Computed values

Crystal; Case; Theory; Remark; Total energy referenced to the AbA BaB-stacked structure [meV per unit cell]; d_int (distance between the layers' facing atomic planes) [Å]
bilayer of H-WSTe (Te-W-S from the bottom) on H-WSTe (S-W-Te from the bottom) in AbA AcA stacking; stacking written from the bottom layer up, anion sites capitalized; r2SCAN+rVV10; not checked against measurements; 78.15; 4.238
bilayer of H-WSeTe (Se-W-Te from the bottom) midway between AbA BaB and AbA CbC stacking; stacking written from the bottom layer up, anion sites capitalized; optB86b-vdW; "not checked against measurements; sensitive to the choice of valence shells"; 32.36; 3.474